Calculated properties

Formula  Symmetry  Case  experiment  Functional  Magnetic moment [μB per atom]
(100)-oriented tetragonal CaCo2B2N surface  I4/mmm  5.1 Å thick layer  -  r2SCAN+rVV10  0.35
NaTl2CrCl6  P-3m1  -  -  r2SCAN+rVV10  0.30
rhombohedral Mn3Ge  R-3m  -  Mn3Ge (D0_22, I4/mmm): saturation moment per atom = 0.23 μB (298 K, composition Mn3.4Ge)  PBEsol  1.25
orthorhombic Nb2Ir3Co3  Amm2  -  -  PBEsol  0.03
Fe4Pt2Pd2Ni  -  (100) slab, around 11 Å in thickness, indices relative to the ordered structure's axes  -  HSE06  1.75
AgCo2NiF8  -  (010) slab, roughly 10 angstroms thick, using the ordered phase's crystallographic axes, outermost fluorine atoms replaced by bromine  -  HSE06  0.68
TiAg2Al  P4/mmm  (110) surface, 8.4 Å film  -  r2SCAN  0.39
CoSn  -  (10-10) slab, approximately 10 Å thick, with Si on the outermost Sn sites  -  vdW-DF-C09  0.11
Co2Si3  P-3m1  (0001) surface, 18.5 Å film  -  PBEsol  0.06
tetragonal Ni4Cu  I4/m  -  -  PBEsol  0.42
MgZr3Co2  P4/mmm  (101) surface, 11.8 Å film  -  HSE06  0.31
monoclinic RhMnSe4  P2/m  nanosheet, 2 ML  -  MS0  0.46